First-principles data

- methylated a-SiO2 slab modeling SiOCH, bearing 2.8 Si-CH3 groups and 1.4 OH groups per nm², H2 adsorbed on a full inhibitor layer of CF3COOH (bound by CF3COOH + OH* → C2O2F3* + H2O; 0.7 per nm²), surface cell area 1.45 nm²: transition-state theory on HSE06-D3(BJ)//r2SCAN+rVV10 (remark: r2SCAN+rVV10 missed its lab check on layers' densities and losses; one patch of a glass that a learned potential made; the slab may have a lower form) activation energy of non-dissociative desorption at 250 °C (Arrhenius) 0.02 eV, log10 of the rate constant for non-dissociative desorption in s⁻¹ at 150 °C 11.8, log10 of the rate constant for non-dissociative desorption in s⁻¹ at 250 °C 11.9, log10 of the rate constant for non-dissociative desorption in s⁻¹ at 350 °C 11.9, log10 of the rate constant for non-dissociative desorption in s⁻¹ at 450 °C 11.9